{"formula": "Ag₂AlBS₄", "sg": "Pc", "xc": "r²SCAN", "net spin moment [μ_B/atom]": 0.00}
{"formula": "MnBO₃", "sg": "Pnma", "xc": "GGA-PBEsol", "net spin moment [μ_B/atom]": 0.00}
{"formula": "La2Mn3P4", "sg": "Ibam", "xc": "r²SCAN", "net spin moment [μ_B/atom]": 0.00}
{"formula": "manganotapiolite (MnTa₂O₆)", "xc": "r2SCAN+U", "net spin moment [μ_B/atom]": 0.00}
{"formula": "YNi3Ga2", "sg": "P6/mmm", "xc": "r²SCAN", "net spin moment [μ_B/atom]": 0.00}
{"formula": "NiIrPS₃", "sg": "Pmn2₁", "xc": "r2SCAN+rVV10", "net spin moment [μ_B/atom]": 0.00}
{"formula": "Cs₂AgBiI₆ double perovskite", "xc": "r²SCAN", "net spin moment [μ_B/atom]": 0.00}
{"formula": "Rb2ScReO6", "sg": "P-31c", "xc": "r²SCAN", "net spin moment [μ_B/atom]": 0.00}
{"formula": "GdCuSi", "sg": "P6₃/mmc", "xc": "r²SCAN", "net spin moment [μ_B/atom]": 2.40, "experimental value": "GdCuSi (AlB2 type, P6/mmm): saturation moment per atom = 2.3 μB"}
{"formula": "Ti₂FeAl", "sg": "P4/mmm", "xc": "GGA-PBE", "net spin moment [μ_B/atom]": 0.00}
{"formula": "CuCrO2", "sg": "R-3m", "xc": "r2SCAN+rVV10", "net spin moment [μ_B/atom]": 0.00}
{"formula": "Li₂SrMgF₆", "sg": "R3̄", "xc": "HSE", "net spin moment [μ_B/atom]": 0.00}
{"formula": "monoclinic BaCO₃", "xc": "r²SCAN", "net spin moment [μ_B/atom]": 0.00}
{"formula": "GaSiTe", "sg": "R3̄m", "xc": "r2SCAN+D4", "net spin moment [μ_B/atom]": 0.00}
{"formula": "BaAg₃(PO₄)₂", "sg": "P1̄", "xc": "r²SCAN", "remark": "the magnetic order is undecided", "net spin moment [μ_B/atom]": 0.00}
{"formula": "LaSbTe", "sg": "P4/nmm", "xc": "r²SCAN", "net spin moment [μ_B/atom]": 0.00}
{"formula": "Sr₂CoScAsO₃", "sg": "P4/nmm", "xc": "r²SCAN", "remark": "the magnetic order is undecided", "net spin moment [μ_B/atom]": 0.07}
{"formula": "RaCuMn₂O₆", "sg": "Cm", "xc": "r²SCAN", "net spin moment [μ_B/atom]": 0.00}
{"formula": "VKrF4", "sg": "P4/mbm", "xc": "r2SCAN+rVV10", "net spin moment [μ_B/atom]": 0.00}
{"formula": "K₂FeSbSe₄", "sg": "P1̄", "xc": "r2SCAN+rVV10", "net spin moment [μ_B/atom]": 0.00}
{"formula": "FeF₃", "sg": "R3̄", "xc": "r2SCAN+U", "net spin moment [μ_B/atom]": 0.00}
{"formula": "CsCuBr₃", "sg": "I4/mcm", "xc": "r2SCAN+rVV10", "net spin moment [μ_B/atom]": 0.00}
{"formula": "MoAl", "sg": "Pm-3m", "xc": "GGA-PBE", "net spin moment [μ_B/atom]": 0.00}
{"formula": "Cs₂MgMn₂Te₄", "sg": "P4₂/nnm", "xc": "r²SCAN", "net spin moment [μ_B/atom]": 0.00}